When initially bare (110)-oriented GaAs after a surface uptake of 0.7 × 10¹⁴ HCl/cm² (A = 1.35 nm² per surface cell) is calculated with r2SCAN+rVV10 (remark: this method missed its lab check on level shifts), the change in the vacuum level from the unmodified surface, with potentials aligned deep in the slab is 0.24 eV.

We ran HSE06//r2SCAN+rVV10 on initially bare rutile SnO2(110), after replacing 7.0 O per nm² by 2 F each (1.29 nm² cell) (remark: a rebuilt layer, which a real surface needn't reach; sensitive to the slab's thickness) and found that its change in the vacuum level from the unmodified surface, with potentials aligned deep in the slab is 2.12 eV.

When GaN(0001) with every outermost Ga singly capped (OH:H2O = 3:1), after adsorptive uptake of 7.6 HF nm⁻² (A = 1.05 nm² per surface cell) is calculated with r2SCAN+rVV10 (remark: a rebuilt layer, which a real surface needn't reach; the polar slab has an unscreened field; the starting surface has a lower form), the change in the vacuum level from the unmodified surface, with potentials aligned deep in the slab is 0.73 eV.

When 4H-SiC(000-1), with one H on each top C atom, after replacing 6.1 H per nm² by Cl (0.98 nm² cell) is calculated with HSE06//r2SCAN+rVV10 (remark: on the hexagonally stacked one of this polytype's two terraces; r2SCAN+rVV10 missed its lab check on level shifts), the change in the vacuum level from the unmodified surface, with potentials aligned deep in the slab is 1.99 eV.

We ran rev-vdW-DF2//r2SCAN+rVV10 on AlN(0001), with OH on three in four of the top Al atoms and H2O on the rest, after adsorbing 1.0 HF per nm² (1.00 nm² cell) (remark: a rebuilt layer, which a real surface needn't reach; the polar slab has an unscreened field; the starting surface has a lower form) and found that its change in the vacuum level from the unmodified surface, with potentials aligned deep in the slab is 0.65 eV.

When rearranged OH-terminated amorphous SiO2 after adsorption of 4.1 HF/nm² (A = 1.45 nm² per surface cell) is calculated with HSE06//r2SCAN+rVV10 (remark: a rebuilt layer, which a real surface needn't reach; one patch of a glass that a learned potential made), the change in the vacuum level from the unmodified surface, with potentials aligned deep in the slab is 0.37 eV.